Simulation summary

Compound & Case & Functional & Remark & Workfunction [eV] \\
\hline
copper(II) telluride & 2D sheet & HSE & doubtful: this k-mesh is coarse for a metal & 4.8 \\
TaSn3Se8 & 2D sheet & r2SCAN+rVV10 & - & 5.7 \\
HfMoS4 & 2D sheet, +0.75% biaxial strain in its plane & PBE+SOC & - & 6.2 \\
niobium disulphide & 2D sheet, on the lattice of NbSe2 & AM05 & - & 6.2 \\
SnZrS2Te2 & 2D sheet & r²SCAN & doubtful & 5.2 \\
ZrVSe2Te2 & sheet, +2.4% biaxial strain in its plane & HSE & doubtful: this k-mesh is coarse for a metal & 5.6 \\
LiC12 & 2D sheet & GGA-PBEsol & - & 3.4 \\
KGaSSe & 2D sheet & HSE & doubtful & 7.6 \\
TiSeTe & sheet, on the lattice of MoSeTe & GGA-PBEsol & doubtful & 5.1 \\
TiSnS2Se2 & 2D sheet & HSE03 & doubtful: this k-mesh is coarse for a metal & 6.2 \\
Nb2SSe3 & 2D sheet, on the lattice of Re2SSe3 & r²SCAN & doubtful & 5.5 \\
VSSe & sheet, -0.5% biaxial strain in its plane & DFT-LDA & doubtful & 5.5 \\